Calculated properties

- chalcopyrite BeSiN<sub>2</sub>, (101) slab, a half layer of N termination above Be, N and Si: r²SCAN outer atoms move out from slab middle (N) 0.03 Å
- Sc2Zr3C4 (C2/m), (31-2) surface, ending in Sc over Zr3C4: r²SCAN outer atoms move out from slab middle (Sc) -0.03 Å
- CsBi<sub>2</sub>Br<sub>7</sub> (P-1), (001) slab, Br termination above Br and Bi: r2SCAN+rVV10 outer atoms move out from slab middle (Br) -0.14 Å
- LaPdAs (P6<sub>3</sub>/mmc), (10-12) slab, PdAs termination above 2 La: r²SCAN outer atoms move out from slab middle (Pd) -0.32 Å, outer atoms move out from slab middle (As) -0.16 Å
- Sr<sub>3</sub>Zn<sub>3</sub>Al (C2/m), (010) slab, Sr<sub>3</sub>Zn<sub>3</sub>Al termination above Sr<sub>3</sub>Zn<sub>3</sub>Al: r²SCAN outer atoms move out from slab middle (Al) -0.12 Å
- Os<sub>2</sub>Al<sub>3</sub> (I4/mmm), (101) slab, a half layer of Al termination above Al and Os: r²SCAN outer atoms move out from slab middle (Al) -0.37 Å
- Y<sub>4</sub>GaCBi (Cmcm), (010) slab, Y termination above Y and Bi: r²SCAN outer atoms move out from slab middle (Y) -0.21 Å
- BaCuScSe<sub>3</sub> (Cmcm), (130) slab, Cu termination above Ba: r²SCAN outer atoms move out from slab middle (Cu) -0.51 Å
- ordered Hg<sub>0.25</sub>Zn<sub>0.75</sub>Se (Pmn2<sub>1</sub>), (110) slab, Se termination above Zn and Se: r2SCAN+rVV10 outer atoms move out from slab middle (Se) 0.11 Å
- LiBa2Cu3O6 (Fmmm), (111) surface, ending in O over LiCu2O3: r²SCAN outer atoms move out from slab middle (O) -0.47 Å
- CdSn<sub>2</sub>As<sub>2</sub> (R-3m), (10-11) slab, a half layer of Cd termination above Sn: r2SCAN+rVV10 outer atoms move out from slab middle (Cd) -0.91 Å
- Ba<sub>2</sub>Cu<sub>3</sub>O<sub>4</sub>Cl<sub>2</sub> (I4/mmm), (103) slab, a half layer of Cu termination above O<sub>2</sub>Cl: r²SCAN outer atoms move out from slab middle (Cu) 0.02 Å
- SrLaO (C2/m), (20-1) slab, O termination above SrLa: r2SCAN+rVV10 outer atoms move out from slab middle (O) -0.02 Å
- BaAuScTe<sub>3</sub> (P2<sub>1</sub>/m), (10-1) slab, Ba termination above Te: r2SCAN+rVV10 outer atoms move out from slab middle (Ba) -0.48 Å
- Sc<sub>2</sub>S<sub>3</sub> (C2/m), (010) slab, ScS<sub>2</sub> termination above Sc<sub>2</sub>S<sub>2</sub>: r²SCAN outer atoms move out from slab middle (S) 0.04 Å, outer atoms move out from slab middle (Sc) -0.28 Å
- BeAs2 (C2/c), (11-1) surface, ending in Be3As3 over 4 As: r²SCAN outer atoms move out from slab middle (Be) -0.48 Å, outer atoms move out from slab middle (As) 0.19 Å